monoclinic ZrO$_{2}$ in P2$_{1}$/c, no. 14, point defect Se$_{O}$, charge -1, spin 1/2, on the O site with 3 Zr at a mean 2.09 Å, about C1 symmetry, nucleus: Zr with 7 O at 2.06 to 2.29 Å, 3.13 Å from the atom with the most spin
functional: DFT-HSE06
remark: not checked against measurements
⁹¹Zr quadrupole coupling constant C$_{Q}$: -7.52 MHz
asymmetry parameter η: 0.70